{"compound": "N₂H₄* on dmpd-precovered Ru(10-15) (1.2 dmpd/nm²)", "system": "1.69 nm² cell, dmpd: 2,4-dimethylpentadienyl", "method": "rev-vdW-DF2", "shortest bond from adsorbate N to surface Ru [Å]": 2.20, "longest N-H bond length within the adsorbate [Å]": 1.05, "N-N bond length within the adsorbate [Å]": 1.46}